Computed values

## ordered In0.5Al0.5Bi in No. 47, +5.4% shear strain between [001] and [100]
PBEsol+D3 results
electronic DOS in a window of about ±0.2 eV centered on the Fermi energy: 0.457 states/eV per atom
average band velocity magnitude at EF: 9.486 10⁵ m/s

## europium nickel arsenide EuNi2As2 in No. 139, -1.6% biaxial strain in the (001) plane
GGA-PBE results
remark: doubtful
electronic DOS in a window of about ±0.2 eV centered on the Fermi energy: 0.930 states/eV per atom
electron spin polarization in an energy window around EF: 40.94 %